DFT results

Task: estimate the HSE06 result for MnScAlS2Se2 (space group P1, No. 1) (remark: doubtful: the cell and its end members may not have kept one structure).
Answer: energy of mixing from MnSc2S2Se2 and MnAl2S2Se2 in the P1 structure 1.455 meV/atom